Computed values

r²SCAN+rVV10 gives a Sb-on-Te substitution (site 2 of 2) in Pt$_{2}$SSe$_{2}$Te [Cm, No. 8] (25% Sb-doped) a DOS within ~0.4 eV of E$_{F}$ of 0.186 states/eV per atom.